Calculated properties

HSE06 run on 2H-MoTe2, In-for-Mo substitution (InMo) (remark: a charge may not be stable; not checked against measurements) finished: double acceptor level (-1/-2) above E_v = 0.91 eV, double acceptor level (-1/-2) below E_c = 0.30 eV